DFT results

- Sc4GeS3, film with its surfaces parallel to the (100) planes, about 8 Å thick, with In for the outermost Sc: GGA-PBEsol mean distance to the nearest neighbour 2.610 Å, height between the outermost atoms 7.372 Å, distance from a replaced site to the nearest atom of the rest of the film 2.580 Å
- monoclinic AlNbO4 (space group C2/m, #12), (001) surface plane, 18.5 Å film: r²SCAN mean distance to the nearest neighbour 1.858 Å, distance between the film's outermost nuclei 16.96 Å, shortest distance between two atoms 1.788 Å